Calculated properties

Q: What does LAK with a full core hole on r2SCAN geometries give for the mean spectrum of 8 random O atoms in amorphous oxide with a metal composition of In:Ga:Zn = 1:4:1 (defect-free quenched configuration #5, spectral broadening 1 eV, measured ZnO peak used as the energy calibration standard) (remark: not checked against measurements; a learned potential made the glass)?
A: The X-ray absorption cross section at the single peak of the oxygen K edge is 0.99 Mb.

Q: What does r2SCAN with a full core hole give for an O atom (neighbours Ga at 1.85 Å (which has 4 O), Zn at 2.07 Å (5 O), In at 2.09 Å (5 O); 2.43 Å from the defect) at an O vacancy (charge +2; the missing O was bonded to 1 In and 2 Ga; nearest metals Ga at 2.4 Å, In at 2.5 Å, Ga at 2.5 Å, Zn at 2.9 Å and Zn at 3.3 Å) in amorphous oxide with a metal composition of In:Ga:Zn = 1:3:2 (broadening width 1 eV, energies corrected to reproduce the experimental peak in ZnO) (remark: not checked against measurements; a learned potential made the glass)?
A: The O K-edge XAS peak cross-section (1st of 3 peaks) is 1.02 Mb, the O K-edge absorption cross section at the 2nd of 3 peaks is 1.02 Mb and the O K-edge absorption cross section at the 3rd of 3 peaks is 0.63 Mb.

Task: estimate the LAK with a full core hole on r2SCAN geometries result for an O atom (neighbours Ga at 1.84 Å (which has 4 O), Ga at 1.85 Å (4 O), Ga at 2.00 Å (5 O)) in amorphous Ga-Zn mixed oxide with a molar Ga-to-Zn ratio of 2:1 (defect-free quenched configuration #8, spectral broadening 1 eV, measured ZnO peak used as the energy calibration standard) (remark: not checked against measurements; a learned potential made the glass).
Answer: O K-edge XAS peak cross-section (1st of 3 peaks) 1.20 Mb, O K-edge absorption cross section at the 2nd of 3 peaks 0.89 Mb and O K-edge absorption cross section at the 3rd of 3 peaks 0.42 Mb

Task: estimate the r2SCAN with half a core hole result for an O atom (neighbours Ga at 1.88 Å (which has 4 O), In at 2.18 Å (5 O), In at 2.25 Å (4 O), In at 2.34 Å (5 O); 2.6 Å from the defect) at an O vacancy (charge 0; the missing O was bonded to 3 In; nearest metals In at 1.9 Å, In at 2.0 Å, In at 2.6 Å, Ga at 2.7 Å and Ga at 3.2 Å) in amorphous In-Ga-Zn oxide (In:Ga:Zn = 2:1:3) (1 eV broadening, energy scale calibrated to ZnO's measured peak) (remark: not checked against measurements; a learned potential made the glass).
Answer: O K-edge XAS peak cross-section (1st of 5 peaks) 0.79 Mb, O K-edge absorption cross section at the 2nd of 5 peaks 0.85 Mb, O K-edge absorption cross section at the 3rd of 5 peaks 1.02 Mb, σ_abs at the 4th of 5 O K-edge maxima 0.79 Mb and σ_abs at the 5th of 5 O K-edge maxima 0.45 Mb

Task: estimate the r2SCAN with a full core hole result for an O atom (neighbours Ga at 1.85 Å (which has 5 O), Ga at 1.91 Å (6 O), In at 2.07 Å (6 O)) in amorphous In-Ga mixed oxide with a molar In-to-Ga ratio of 1:2 (defect-free quenched configuration #1, spectral broadening 1 eV, measured ZnO peak used as the energy calibration standard) (remark: not checked against measurements; a learned potential made the glass).
Answer: O K-edge XAS peak cross-section (1st of 5 peaks) 0.83 Mb, O K-edge absorption cross section at the 2nd of 5 peaks 0.79 Mb, O K-edge absorption cross section at the 3rd of 5 peaks 0.87 Mb, σ_abs at the 4th of 5 O K-edge maxima 0.88 Mb and σ_abs at the 5th of 5 O K-edge maxima 0.40 Mb

Q: What does r2SCAN with half a core hole give for an O atom (neighbours In at 2.13 Å (which has 6 O), In at 2.16 Å (6 O), In at 2.28 Å (6 O), In at 2.30 Å (6 O)) in amorphous oxide with a metal composition of In:Ga:Zn = 10:1:1 (defect-free quenched configuration #6, spectral broadening 1 eV, measured ZnO peak used as the energy calibration standard) (remark: not checked against measurements; a learned potential made the glass)?
A: The O K-edge XAS peak cross-section (1st of 3 peaks) is 1.17 Mb, the O K-edge absorption cross section at the 2nd of 3 peaks is 0.85 Mb and the O K-edge absorption cross section at the 3rd of 3 peaks is 0.99 Mb.

Task: estimate the LAK with a full core hole on r2SCAN geometries result for an O atom (neighbours Zn at 1.99 Å (which has 4 O), In at 2.09 Å (6 O), In at 2.11 Å (4 O), In at 2.22 Å (6 O); 3.51 Å from the defect) at an O vacancy (charge 0; the missing O was bonded to 3 In; nearest metals In at 1.7 Å, In at 2.1 Å, In at 3.4 Å, In at 3.6 Å and In at 3.8 Å) in amorphous In-Zn mixed oxide with a molar In-to-Zn ratio of 2:1 (broadening width 1 eV, energies corrected to reproduce the experimental peak in ZnO) (remark: not checked against measurements; a learned potential made the glass; it may ionize in a larger cell).
Answer: O K-edge XAS peak cross-section (1st of 3 peaks) 0.89 Mb, O K-edge absorption cross section at the 2nd of 3 peaks 0.75 Mb and O K-edge absorption cross section at the 3rd of 3 peaks 0.47 Mb

Q: What does LAK with a full core hole on r2SCAN geometries give for an O atom (neighbours Zn at 1.97 Å (which has 4 O), In at 2.10 Å (6 O), In at 2.27 Å (5 O), In at 2.45 Å (6 O)) in non-crystalline InGaZnO4 formed by cooling at 3 kelvin per picosecond (defect-free quenched configuration #8, spectral broadening 1 eV, measured ZnO peak used as the energy calibration standard) (remark: not checked against measurements; a learned potential made the glass)?
A: The O K-edge XAS peak cross-section (1st of 4 peaks) is 0.95 Mb, the O K-edge absorption cross section at the 2nd of 4 peaks is 0.80 Mb, the O K-edge absorption cross section at the 3rd of 4 peaks is 0.40 Mb and the σ_abs at the 4th of 4 O K-edge maxima is 0.33 Mb.

Q: What does r2SCAN with half a core hole give for an O atom (neighbours Zn at 1.90 Å (which has 3 O), Zn at 1.92 Å (4 O), Zn at 2.01 Å (4 O), Zn at 2.04 Å (4 O); 2.4 Å from the defect) at an O vacancy (charge +2; the missing O was bonded to 4 Zn; nearest metals Zn at 1.9 Å, Zn at 2.3 Å, Zn at 2.3 Å, Zn at 2.6 Å and Zn at 3.1 Å) in amorphous In-Zn oxide (In:Zn = 1:5) (1 eV broadening, energy scale calibrated to ZnO's measured peak) (remark: not checked against measurements; a learned potential made the glass)?
A: The O K-edge XAS peak cross-section (1st of 3 peaks) is 1.04 Mb, the O K-edge absorption cross section at the 2nd of 3 peaks is 0.88 Mb and the O K-edge absorption cross section at the 3rd of 3 peaks is 0.74 Mb.

Task: estimate the r2SCAN with a full core hole result for an O atom (of a hydroxyl; neighbours Zn at 2.13 Å (which has 4 O), In at 2.24 Å (6 O), In at 2.40 Å (5 O); H at 0.990 Å; 0.99 Å from the defect) at interstitial H (charge +1; as a hydroxyl; nearest metals Zn at 2.2 Å, In at 2.6 Å, In at 2.7 Å, In at 2.7 Å and In at 2.9 Å) in amorphous In-Zn oxide (In:Zn = 1:1) (1 eV broadening, energy scale calibrated to ZnO's measured peak) (remark: not checked against measurements; a learned potential made the glass).
Answer: O K-edge XAS peak cross-section (1st of 2 peaks) 0.90 Mb and O K-edge absorption cross section at the 2nd of 2 peaks 1.24 Mb

Q: What does r2SCAN with half a core hole give for an O atom (neighbours Ga at 1.82 Å (which has 4 O), Zn at 1.90 Å (3 O), Zn at 1.95 Å (4 O); 3.13 Å from the defect) at an O vacancy (charge 0; the missing O was bonded to 3 Zn; nearest metals Zn at 1.6 Å, Zn at 1.7 Å, Zn at 2.1 Å, Zn at 3.0 Å and Zn at 3.0 Å) in amorphous oxide with a metal composition of In:Ga:Zn = 1:1:4 (broadening width 1 eV, energies corrected to reproduce the experimental peak in ZnO) (remark: not checked against measurements; a learned potential made the glass)?
A: The O K-edge XAS peak cross-section (1st of 3 peaks) is 1.19 Mb, the O K-edge absorption cross section at the 2nd of 3 peaks is 0.73 Mb and the O K-edge absorption cross section at the 3rd of 3 peaks is 0.71 Mb.

Task: estimate the r2SCAN with half a core hole result for an O atom (neighbours Ga at 1.85 Å (which has 5 O), In at 2.11 Å (6 O), In at 2.20 Å (6 O)) in amorphous oxide with a metal composition of In:Ga:Zn = 3:2:1 (defect-free quenched configuration #7, spectral broadening 1 eV, measured ZnO peak used as the energy calibration standard) (remark: not checked against measurements; a learned potential made the glass).
Answer: O K-edge XAS peak cross-section (1st of 3 peaks) 0.84 Mb, O K-edge absorption cross section at the 2nd of 3 peaks 0.79 Mb and O K-edge absorption cross section at the 3rd of 3 peaks 0.95 Mb

Q: What does LAK with a full core hole on r2SCAN geometries give for an O atom (neighbours Zn at 1.89 Å (which has 4 O), Zn at 2.04 Å (5 O), Zn at 2.09 Å (4 O), Zn at 2.10 Å (4 O)) in amorphous oxide with a metal composition of In:Ga:Zn = 1:1:2 (defect-free quenched configuration #6, spectral broadening 1 eV, measured ZnO peak used as the energy calibration standard) (remark: not checked against measurements; a learned potential made the glass)?
A: The O K-edge XAS peak cross-section (1st of 3 peaks) is 1.19 Mb, the O K-edge absorption cross section at the 2nd of 3 peaks is 1.22 Mb and the O K-edge absorption cross section at the 3rd of 3 peaks is 0.43 Mb.

Q: What does r2SCAN with half a core hole give for an O atom (neighbours Ga at 1.85 Å (which has 4 O), Ga at 1.89 Å (4 O), Ga at 1.98 Å (3 O); 3.07 Å from the defect) at an O vacancy (charge 0; the missing O was bonded to 1 Ga and 3 Zn; nearest metals Zn at 1.6 Å, Ga at 1.6 Å, Zn at 1.8 Å, Ga at 3.0 Å and Zn at 3.0 Å) in amorphous Ga-Zn mixed oxide with a molar Ga-to-Zn ratio of 1:1 (broadening width 1 eV, energies corrected to reproduce the experimental peak in ZnO) (remark: not checked against measurements; a learned potential made the glass)?
A: The X-ray absorption cross section at the single peak of the oxygen K edge is 1.33 Mb.

Q: What does r2SCAN with half a core hole give for an O atom (neighbours Ga at 1.85 Å (which has 4 O), Ga at 1.87 Å (4 O), In at 2.12 Å (5 O); 2.42 Å from the defect) at an O vacancy (charge +2; the missing O was bonded to 2 In and 1 Ga; nearest metals Ga at 2.1 Å, In at 2.2 Å, In at 2.3 Å, In at 3.2 Å and Zn at 3.3 Å) in amorphous oxide with a metal composition of In:Ga:Zn = 3:1:1 (broadening width 1 eV, energies corrected to reproduce the experimental peak in ZnO) (remark: not checked against measurements; a learned potential made the glass; includes a lasting rearrangement of the glass)?
A: The X-ray absorption cross section at the single peak of the oxygen K edge is 1.21 Mb.

Task: estimate the r2SCAN with half a core hole result for an O atom (neighbours In at 2.08 Å (which has 5 O), In at 2.18 Å (6 O), In at 2.18 Å (6 O), In at 2.25 Å (6 O)) in amorphous In-Ga mixed oxide with a molar In-to-Ga ratio of 2:1 (defect-free quenched configuration #4, spectral broadening 1 eV, measured ZnO peak used as the energy calibration standard) (remark: not checked against measurements; a learned potential made the glass).
Answer: O K-edge XAS peak cross-section (1st of 2 peaks) 1.10 Mb and O K-edge absorption cross section at the 2nd of 2 peaks 1.25 Mb

Q: What does r2SCAN with half a core hole give for an O atom (neighbours Ga at 1.83 Å (which has 4 O), Ga at 1.84 Å (4 O), Zn at 2.00 Å (4 O)) in amorphous Ga-Zn mixed oxide with a molar Ga-to-Zn ratio of 5:1 (defect-free quenched configuration #5, spectral broadening 1 eV, measured ZnO peak used as the energy calibration standard) (remark: not checked against measurements; a learned potential made the glass)?
A: The O K-edge XAS peak cross-section (1st of 3 peaks) is 1.12 Mb, the O K-edge absorption cross section at the 2nd of 3 peaks is 1.12 Mb and the O K-edge absorption cross section at the 3rd of 3 peaks is 1.28 Mb.

Task: estimate the r2SCAN with half a core hole result for an O atom (neighbours Ga at 1.80 Å (which has 4 O), In at 2.14 Å (6 O), In at 2.14 Å (6 O)) in amorphous oxide with a metal composition of In:Ga:Zn = 2:3:1 (defect-free quenched configuration #6, spectral broadening 1 eV, measured ZnO peak used as the energy calibration standard) (remark: not checked against measurements; a learned potential made the glass).
Answer: O K-edge XAS peak cross-section (1st of 2 peaks) 1.03 Mb and O K-edge absorption cross section at the 2nd of 2 peaks 1.01 Mb

Q: What does LAK with a full core hole on r2SCAN geometries give for the mean spectrum of 8 random O atoms in amorphous Ga-Zn oxide (Ga:Zn = 1:5) (defect-free, quenched sample 1, 1 eV broadening, energy scale calibrated to ZnO's measured peak) (remark: not checked against measurements; a learned potential made the glass)?
A: The X-ray absorption cross section at the single peak of the oxygen K edge is 1.04 Mb.

Q: What does r2SCAN with half a core hole give for an O atom (of a hydroxyl; neighbours Ga at 1.86 Å (which has 4 O), Zn at 1.97 Å (4 O); H at 1.018 Å; 1.02 Å from the defect) at interstitial H (charge +1; as a hydroxyl; nearest metals Ga at 2.2 Å, Zn at 2.3 Å, Zn at 2.3 Å, Zn at 2.7 Å and Zn at 2.8 Å) in amorphous oxide with a metal composition of In:Ga:Zn = 1:3:6 (broadening width 1 eV, energies corrected to reproduce the experimental peak in ZnO) (remark: not checked against measurements; a learned potential made the glass; includes a lasting rearrangement of the glass)?
A: The O K-edge XAS peak cross-section (1st of 4 peaks) is 1.28 Mb, the O K-edge absorption cross section at the 2nd of 4 peaks is 1.18 Mb, the O K-edge absorption cross section at the 3rd of 4 peaks is 0.84 Mb and the σ_abs at the 4th of 4 O K-edge maxima is 0.53 Mb.

Task: estimate the LAK with a full core hole on r2SCAN geometries result for an O atom (neighbours Zn at 1.93 Å (which has 4 O), Zn at 1.94 Å (4 O), Zn at 1.94 Å (4 O), In at 2.26 Å (6 O)) in amorphous In-Zn mixed oxide with a molar In-to-Zn ratio of 1:3 (defect-free quenched configuration #5, spectral broadening 1 eV, measured ZnO peak used as the energy calibration standard) (remark: not checked against measurements; a learned potential made the glass).
Answer: O K-edge XAS peak cross-section (1st of 3 peaks) 0.85 Mb, O K-edge absorption cross section at the 2nd of 3 peaks 0.90 Mb and O K-edge absorption cross section at the 3rd of 3 peaks 0.52 Mb

Task: estimate the r2SCAN with a full core hole result for an O atom (neighbours Ga at 1.82 Å (which has 4 O), Ga at 1.86 Å (4 O), In at 2.18 Å (5 O)) in amorphous oxide with a metal composition of In:Ga:Zn = 1:2:1 (defect-free quenched configuration #5, spectral broadening 1 eV, measured ZnO peak used as the energy calibration standard) (remark: not checked against measurements; a learned potential made the glass).
Answer: O K-edge XAS peak cross-section (1st of 2 peaks) 1.56 Mb and O K-edge absorption cross section at the 2nd of 2 peaks 0.46 Mb

Task: estimate the LAK with a full core hole on r2SCAN geometries result for an O atom (neighbours In at 2.04 Å (which has 6 O), In at 2.07 Å (5 O), In at 2.18 Å (6 O)) in amorphous oxide with a metal composition of In:Ga:Zn = 4:1:1 (defect-free quenched configuration #6, spectral broadening 1 eV, measured ZnO peak used as the energy calibration standard) (remark: not checked against measurements; a learned potential made the glass).
Answer: O K-edge XAS peak cross-section (1st of 2 peaks) 1.13 Mb and O K-edge absorption cross section at the 2nd of 2 peaks 0.76 Mb

Task: estimate the r2SCAN with a full core hole result for an O atom (of a hydroxyl; neighbours Ga at 1.87 Å (which has 4 O), Ga at 2.22 Å (5 O); H at 0.969 Å; 0.97 Å from the defect) at interstitial H (charge +1; as a hydroxyl; nearest metals Ga at 2.4 Å, Ga at 2.7 Å, Ga at 3.1 Å, Ga at 3.3 Å and Ga at 3.3 Å) in amorphous Ga2O3 (1 eV broadening, energy scale calibrated to ZnO's measured peak) (remark: not checked against measurements; a learned potential made the glass).
Answer: O K-edge XAS peak cross-section (1st of 4 peaks) 1.60 Mb, O K-edge absorption cross section at the 2nd of 4 peaks 0.78 Mb, O K-edge absorption cross section at the 3rd of 4 peaks 0.96 Mb and σ_abs at the 4th of 4 O K-edge maxima 0.42 Mb